With r2SCAN+rVV10, we obtain for the band of the Si-H stretch of SiH bonded to three Si (4 modes per cell) at the reacting site after the step Si-H* + MoCl5 → Si-MoCl4* + HCl on H-terminated Si(100)-(2×1) (one H per dimer atom) (1.2 nm² cell) (remark: the product may have lower forms) a mean length of the stretching bonds of 1.488 Å and a Cartesian force constant between the bond's two atoms (along the bond) of 16.4 eV/Å².
With GGA-PBEsol, we obtain for the band of the O-H stretch of hydrogen-bonded OH bonded to Si (the lower in wavenumber of 2 such; one mode per cell) at the reacting site before the step O-Hf(C5H5)(NMe2)2* → O-HfH(C5H5)(NMe2)* + MeN=CH2 (earlier: HfCp(NMe2)3 binds at O-H and loses NMe2 as HNMe2) on hydroxylated α-cristobalite SiO$_{2}$(101) (single silanols, 4.9 OH/nm²) (1.6 nm² cell) a mean length of the stretching bonds of 1.117 Å.
With r2SCAN+rVV10, we obtain for the band of the Si-N stretch of NH2 bonded to Si (mixed with the motion of the slab's own bonds; one mode per cell) at the reacting site before the step N-H* + SiH3(NiPr2) → N-SiH3* + HNiPr2 on NH$_{2}$/NH-terminated β-Si$_{3}$N$_{4}$(0001) (6.0 NH$_{2}$ nm⁻², 6.0 NH nm⁻²) (1.5 nm² cell) a mean length of the stretching bonds of 1.728 Å, a Cartesian force constant between the bond's two atoms (along the bond) of 20.2 eV/Å² and a share of the named motion in the band of 67 %.
With r2SCAN+rVV10, we obtain for the band of the Ge-O stretch of O bonded to Ge and Hf (mixed with the Hf-O stretch of O bonded to Ge and Hf; one mode per cell) at the reacting site after the step O-H* + Hf(NEtMe)4 → O-Hf(NEtMe)3* + HNEtMe on Ge(100)-(2×1), with one OH and one H on each dimer, and every OH on the same side of the row (1.3 nm² cell) (remark: the product may have lower forms) a mean length of the stretching bonds of 1.770 Å, a Cartesian force constant between the bond's two atoms (along the bond) of 19.4 eV/Å² and a share of the named motion in the band of 43 %.